First-principles data

compound	functional	longest C–C bond in the adsorbed species [Å]	r(Cu–O) within the adsorbate [Å]	longest C–F bond in the adsorbed species [Å]
Cu(CF3C(O)CC(CF3)O) adsorbed on Al/Cu-terminated θ-CuAl2(101)	rev-vdW-DF2	1.53	2.10	1.37